Computed values

At the HSE06 hybrid DFT level, a gold-for-copper substitution (AuCu) in copper(III) fluoride (R-3c, rhombohedral) (1-in-8 replacement) shows a computed HOMO-LUMO energy gap ΔEHL of 0.000 eV.